First-principles data

Y3Cu2In9 in Immm was studied in r2SCAN, where its optical reflectivity R at 450 nm equals 61 %, its optical reflectivity R at 550 nm equals 60 %, its optical reflectivity R at 633 nm equals 62 % and its optical reflectivity R at 650 nm equals 63 %.